{"compound": "R32 Ni3S2(10-11)/P42/mnm ZnSb2O6(100) interface", "method": "r2SCAN+rVV10", "remark": "this method failed a lab check: work of separation", "separation work [J/m^2]": 0.861}